Computed values

tungsten (110) surface with half a monolayer of oxygen adsorbed in three-fold hollows in a (2×1) pattern, reaction SiH3(NiPr2) → SiH3* + NiPr2* (dissociative adsorption), 1.13 nm² cell
functional: r2SCAN+rVV10
Bader charge of the reacting W atom at the transition state: 0.61 e
Bader charge of the reacting O atom at the transition state: -1.43 e
Bader charge of the reacting Si atom at the transition state: 2.88 e
Bader charge of the reacting N atom at the transition state: -1.14 e